Simulation summary

Calculations on orthorhombic perovskite TiBaO3 ([001], [010] shear strain component = +5.4%) with hybrid DFT (HSE06) yield a mean distance to the nearest neighbour of 2.049 Å, a shortest distance from Ti to its first shell of neighbours of 1.797 Å and a longest distance from Ti to its first shell of neighbours of 2.365 Å.
With hybrid DFT (HSE06), we obtain for Sc4SrPbO8 in P-31m, no. 162 a computed smallest direct gap of 4.487 eV.
Calculations on Ni3Pt4Ru in I4/mmm, no. 139 with DFT (r2SCAN) yield a lattice constant a of 3.827 Å, a lattice constant c of 14.76 Å, a density of 16.25 g/cm³ and a mean distance to the nearest neighbour of 2.630 Å.
Calculations on V3GeN in Cmcm, no. 63 with PET-OMat-S (machine-learned potential) yield an energy of formation of -0.76 eV per atom.